Simulation summary

| compound | symmetry | system | theory | remark | eQV_zz/h (⁶⁷Zn) [MHz] | Voronoi spin population of the atom [electrons] |
|---|---|---|---|---|---|---|
| InGaZnO4 (IGZO) | No. 10 | fluorine dopant on an oxygen site next to a lithium dopant on a zinc site (FO–LiZn), Ga and Zn ordered in rows, charge +2, spin 1, on the O site with 3 In and 1 Zn at a mean 2.12 Å, about C1 symmetry, nucleus: Zn with 4 O at 1.93 to 1.99 Å, 2.55 Å from the atom with the most spin | r2SCAN on HSE06 geometries | - | -6.01 | 0.022 |
| wurtzite zinc oxide | - | nitrogen dopant on an oxygen site (NO), charge +2, spin 1/2, about Cs symmetry, nucleus: Zn with 4 O at 1.97 to 1.99 Å, 5.01 Å from the atom with the most spin, mean of 2 alike | r2SCAN on HSE06 geometries | this charge is never the stable one | 3.17 | 0.002 |